Al2 Co1 Ta1 (P4/mmm, #123), neutral vacancy on the Co sublattice, pure-element reservoirs, 32-atom supercell / MACE-MPA-0 (machine-learned potential) / energy of formation 1.14 eV
O8 Ti3 Zr1 (P-4m2, #115), neutral vacancy on the Ti sublattice (site 2 of 2), pure-element reservoirs, 48-atom supercell / optPBE-vdW (remark: doubtful: it includes the strain energy of another functional's geometry) / energy of formation 15.35 eV